| Formula | Symmetry | System | Theory | Average volume per atom [A^3/atom] |
|---|---|---|---|---|
| YCu₄Al₂ | I4/mmm, tetragonal | biaxial ε∥ = -1.2%, (001) plane | PBEsol | 14.3 |